First-principles data

cubic boron nitride (space group F-43m), (C_N–Mg_B) defect complex, charge -1, spin 1/2, about C3v symmetry, nucleus: B with 1 C at 1.54 Å and 3 N at 1.57 to 1.58 Å, 1.54 Å from the atom with the most spin, mean of 3 alike by HSE (remark: in a test radical the isotropic part was over 25% off the all-electron value) → A(¹¹B) principal value (smallest in magnitude) -17.1 MHz, principal ¹¹B hyperfine coupling constant with the second-largest absolute value -25.5 MHz, ¹¹B principal hyperfine component A_zz (largest in magnitude) -26.5 MHz, core polarisation term of the ¹¹B isotropic HFCC 2.09 MHz